Crystal, Symmetry, Theory, Result
hexagonal Pt2SnSb, P-6m2, r2SCAN meta-GGA, average QTAIM atomic volume of Pt 21.6 Å³; average QTAIM atomic volume of Sn 18.4 Å³; average QTAIM atomic volume of Sb 20.6 Å³
monoclinic Y6CO5, C2/m, r2SCAN meta-GGA, average QTAIM atomic volume of Y 14.0 Å³; average QTAIM atomic volume of C 18.2 Å³; average QTAIM atomic volume of O 13.7 Å³
tetragonal Y3Sc2Mg, P4/mmm, r2SCAN meta-GGA, average QTAIM atomic volume of Y 25.7 Å³; average QTAIM atomic volume of Sc 32.4 Å³; average QTAIM atomic volume of Mg 30.6 Å³
monoclinic K2(H3PO4)(SeO4), Pc, r2SCAN meta-GGA, average QTAIM atomic volume of K 19.9 Å³; average QTAIM atomic volume of H 1.3 Å³; average QTAIM atomic volume of P 2.9 Å³; average QTAIM atomic volume of Se 8.5 Å³; average QTAIM atomic volume of O 17.9 Å³
monoclinic CuVTe2, P2_1/m, r2SCAN meta-GGA, average QTAIM atomic volume of Cu 14.8 Å³; average QTAIM atomic volume of V 12.2 Å³; average QTAIM atomic volume of Te 32.6 Å³
hexagonal Sr2Rh2Br, P6_3/mmc, r2SCAN+rVV10, average QTAIM atomic volume of Sr 20.4 Å³; average QTAIM atomic volume of Rh 26.7 Å³; average QTAIM atomic volume of Br 41.9 Å³
orthorhombic Nd3Cu4Sn4, Immm, r2SCAN meta-GGA, average QTAIM atomic volume of Nd 20.9 Å³; average QTAIM atomic volume of Cu 16.8 Å³; average QTAIM atomic volume of Sn 27.5 Å³
triclinic C7H9CuNO7P2, P-1, r2SCAN+rVV10, average QTAIM atomic volume of N 13.4 Å³; average QTAIM atomic volume of H 4.0 Å³; average QTAIM atomic volume of Cu 9.4 Å³; average QTAIM atomic volume of C 9.6 Å³; average QTAIM atomic volume of P 3.5 Å³; average QTAIM atomic volume of O 15.7 Å³
monoclinic RbAuScTe3, P2_1/m, r2SCAN+rVV10, average QTAIM atomic volume of Rb 28.6 Å³; average QTAIM atomic volume of Au 24.1 Å³; average QTAIM atomic volume of Sc 11.6 Å³; average QTAIM atomic volume of Te 42.0 Å³
hexagonal CaScAl, P6_3/mmc, r2SCAN meta-GGA, average QTAIM atomic volume of Ca 15.2 Å³; average QTAIM atomic volume of Sc 16.6 Å³; average QTAIM atomic volume of Al 43.1 Å³
triclinic C21H15BrO, P-1, r2SCAN+rVV10, average QTAIM atomic volume of C 10.9 Å³; average QTAIM atomic volume of H 6.6 Å³; average QTAIM atomic volume of O 12.6 Å³; average QTAIM atomic volume of Br 35.4 Å³
rhombohedral K2Mn(OH)6, R-3, r2SCAN+U, average QTAIM atomic volume of K 17.9 Å³; average QTAIM atomic volume of Mn 6.7 Å³; average QTAIM atomic volume of O 15.0 Å³; average QTAIM atomic volume of H 2.0 Å³
tetragonal Ca5Cd3, P4/mmm, r2SCAN meta-GGA, average QTAIM atomic volume of Ca 19.4 Å³; average QTAIM atomic volume of Cd 52.1 Å³
monoclinic HfZrTiNi2Pd2As4, Pm, r2SCAN meta-GGA, average QTAIM atomic volume of Hf 13.4 Å³; average QTAIM atomic volume of Zr 13.6 Å³; average QTAIM atomic volume of Ti 10.4 Å³; average QTAIM atomic volume of Ni 12.9 Å³; average QTAIM atomic volume of Pd 18.5 Å³; average QTAIM atomic volume of As 20.5 Å³
tetragonal LaCuBi2, P4/nmm, r2SCAN+rVV10, average QTAIM atomic volume of La 23.3 Å³; average QTAIM atomic volume of Cu 16.0 Å³; average QTAIM atomic volume of Bi 33.1 Å³
orthorhombic Sc6PdGa5, Cmmm, r2SCAN meta-GGA, average QTAIM atomic volume of Sc 11.9 Å³; average QTAIM atomic volume of Pd 25.9 Å³; average QTAIM atomic volume of Ga 25.1 Å³
Fe8N, I4/mmm, r2SCAN meta-GGA, average QTAIM atomic volume of Fe 11.6 Å³; average QTAIM atomic volume of N 8.3 Å³
hexagonal Sr2Cu6P3, P-62m, r2SCAN meta-GGA, average QTAIM atomic volume of Sr 18.5 Å³; average QTAIM atomic volume of Cu 14.3 Å³; average QTAIM atomic volume of P 23.8 Å³
hexagonal Sc3Rh2PdGa3, P-62m, r2SCAN meta-GGA, average QTAIM atomic volume of Sc 10.8 Å³; average QTAIM atomic volume of Rh 23.6 Å³; average QTAIM atomic volume of Pd 20.7 Å³; average QTAIM atomic volume of Ga 17.1 Å³
monoclinic Ag2ZnMnO4, P2/m, r2SCAN+U, average QTAIM atomic volume of Ag 18.0 Å³; average QTAIM atomic volume of Zn 8.6 Å³; average QTAIM atomic volume of Mn 6.9 Å³; average QTAIM atomic volume of O 11.2 Å³
monoclinic TiPd8Zn2, C2/m, r2SCAN meta-GGA, average QTAIM atomic volume of Ti 9.5 Å³; average QTAIM atomic volume of Pd 16.1 Å³; average QTAIM atomic volume of Zn 11.4 Å³
La2Ni3ZnAs4, P-4m2, r2SCAN meta-GGA, average QTAIM atomic volume of La 20.8 Å³; average QTAIM atomic volume of Ni 13.5 Å³; average QTAIM atomic volume of Zn 13.4 Å³; average QTAIM atomic volume of As 20.3 Å³
AlTiN2, P4/mmm, r2SCAN meta-GGA, average QTAIM atomic volume of Al 3.5 Å³; average QTAIM atomic volume of Ti 7.3 Å³; average QTAIM atomic volume of N 12.6 Å³
monoclinic Ga4Sn, C2/m, r2SCAN meta-GGA, average QTAIM atomic volume of Ga 19.9 Å³; average QTAIM atomic volume of Sn 26.6 Å³